r2SCAN+rVV10 gives the reaction Mo(MeCp)(CO)2(NO) → Mo(MeCp)(CO)2* + NO* (Mo(MeCp)(CO)2(NO) = dicarbonyl(methylcyclopentadienyl)(nitrosyl)molybdenum) on bare Cu(111) slab (0.88 nm² supercell) (remark: a structure isn't fully relaxed) a q_Bader of the reacting Cu atom at the transition state of 0.15 e, a q_Bader of the reacting Mo atom at the transition state of 1.27 e and a q_Bader of the reacting N atom at the transition state of -0.32 e.